Computed values

Calculations on interstitial H paired with interstitial O in Ru (P63/mmc, hexagonal) (96-site cell, pair separation 2.05 Å, no common host neighbours, H with 3 and O with 4 Ru neighbours) with r2SCAN meta-GGA (remark: not checked against measurements) yield a pair binding energy (positive when binding is favorable) of -0.186 eV.